Q: What does HSE06-D3(BJ)//r²SCAN+rVV10 give for the reaction Co(CH3)2* → Co vacancy + Co(CH3)2(g) at a top Co atom (originally bonded to 5 Cl) on CoCl2(10-14) (1.49 nm² surface cell) (remark: not checked against measurements; its electronic state is in doubt)?
A: The desorption energy of the etch product is 1.42 eV.